Calculations on the reaction Ru(cymene)(chd)* → Ru(cyclo[C(CH(CH2)(CH3))CHCHC(CH3)CHCH])(chd)* + H* on Ru(10-15) (chd: 1,3-cyclohexadiene, cymene: p-cymene) with r2SCAN+rVV10//rev-vdW-DF2 (remark: this method puts whole depositions too far uphill) yield a reaction energy (each species adsorbed separately) of -0.01 eV.